First-principles data

formula, symmetry, system, method, remark, result
KO4Cl, No. 88, -, PW91, doubtful, hole mass (harmonic mean over directions) 4.164 m_e
ZnTlGaO4, R3m, -1% uniaxial strain along [11-20], vdW-DF-cx, doubtful, hole mass (harmonic mean over directions) 0.577 m_e
BaPbSn2O6, Amm2, "+1% biaxial strain in the (001) plane, other dimensions held", PBE, doubtful, hole mass (harmonic mean over directions) 1.454 m_e
Ti2N2O, Cmc21, -2% biaxial strain in the (100) plane, r²SCAN, doubtful, hole mass (harmonic mean over directions) 2.188 m_e
Na4Br3Cl, No. 221, -, revPBE, -, hole mass (harmonic mean over directions) 1.164 m_e
WSe2, -, "2D form, -0.5% biaxial strain in its plane", PBEsol, -, "hole mass (harmonic mean over directions) 0.447 m_e; energy relative to the unstrained cell 0.782 meV/atom; mean in-plane stress, positive in tension -0.783 N/m"
LiAlS2, No. 160, -, optB88-vdW, doubtful, hole mass (harmonic mean over directions) 0.894 m_e
Zn2SnSiO6, No. 146, "+3% biaxial strain in the (0001) plane, other dimensions held", optB88-vdW, -, hole mass (harmonic mean over directions) 3.539 m_e
HfTi3O8, No. 8, -, PBEsol, -, hole mass (harmonic mean over directions) 3.106 m_e
Sc2In2GaN5, Cm, +3% shear strain between [100] and [010], r²SCAN, doubtful, hole mass (harmonic mean over directions) 0.501 m_e
CdHgZn2S4, No. 156, -, r²SCAN, -, hole mass (harmonic mean over directions) 0.365 m_e
ZnSn3O4, No. 107, "+2% uniaxial strain along [001], other dimensions held", PBE+D3(BJ), -, "hole mass (harmonic mean over directions) 1.161 m_e; energy relative to the unstrained cell 0.411 meV/atom; uniaxial stress, positive in tension 0.645 GPa"
HfZrO4, No. 11, -1% uniaxial strain along [100], PBEsol, doubtful, hole mass (harmonic mean over directions) 1.877 m_e
BP, No. 216, on the lattice of BAs, PW91, -, hole mass (harmonic mean over directions) 0.280 m_e
Zn4SnSiO8, No. 82, -, PBEsol, doubtful, hole mass (harmonic mean over directions) 3.545 m_e
GeZr2O6, C2, -, RPBE, doubtful, hole mass (harmonic mean over directions) 3.402 m_e
CdTiO3, No. 74, on the lattice of ZnTiO3, PBEsol, -, hole mass (harmonic mean over directions) 1.575 m_e
monoclinic ZrO2, No. 14, "-1.5% biaxial strain in the (010) plane, other dimensions held", PBE, doubtful, hole mass (harmonic mean over directions) 3.106 m_e
Sn3SiO8, R-3, +1% biaxial strain in the (0001) plane, optB88-vdW, -, "hole mass (harmonic mean over directions) 2.308 m_e; energy relative to the unstrained cell 3.093 meV/atom; mean in-plane stress, positive in tension 4.469 GPa"
In4Ga4S3Se5, No. 156, +4.5% shear strain between [1-100] and [0001], r²SCAN+D3(BJ), doubtful, hole mass (harmonic mean over directions) 0.324 m_e
Mg2Zn5O7, R3m, -, r²SCAN, -, hole mass (harmonic mean over directions) 0.813 m_e
Ba2BiNbO6, No. 38, -, r²SCAN, -, hole mass (harmonic mean over directions) 0.278 m_e
In2Al2BN5, No. 160, -, PBE, -, hole mass (harmonic mean over directions) 0.440 m_e
Mg2TiGeO6, No. 146, +2.4% biaxial strain in the (0001) plane, PBEsol, -, "hole mass (harmonic mean over directions) 1.148 m_e; energy relative to the unstrained cell 13.85 meV/atom; mean in-plane stress, positive in tension 9.351 GPa"
InGaAlN3, No. 8, +3% uniaxial strain along [100], PBE, doubtful, hole mass (harmonic mean over directions) 0.435 m_e
Hf3ZrO8, P-1, -, PBE, doubtful, hole mass (harmonic mean over directions) 1.262 m_e
Ge8S2Se5Te, No. 6, +2% uniaxial strain along [100], rev-vdW-DF2, -, "hole mass (harmonic mean over directions) 0.466 m_e; energy relative to the unstrained cell 0.465 meV/atom; uniaxial stress, positive in tension 0.358 GPa"
Li2Cu2NCl, No. 71, -, r²SCAN, -, hole mass (harmonic mean over directions) 1.525 m_e
Sn2ZrTiO6, No. 25, -, r²SCAN, doubtful, hole mass (harmonic mean over directions) 0.522 m_e
Sc4GaN5, No. 166, on the lattice of Sc4InN5, SCAN, -, hole mass (harmonic mean over directions) 0.665 m_e
K2ClF, No. 123, -, LDA, -, hole mass (harmonic mean over directions) 1.925 m_e; shear modulus (Hill average) 14.29 GPa; Young's modulus (Hill average) 36.61 GPa; elastic constant C11 46.42 GPa; elastic constant C12 27.89 GPa
Pb2WMoO8, No. 82, -, optB88-vdW, -, hole mass (harmonic mean over directions) 1.562 m_e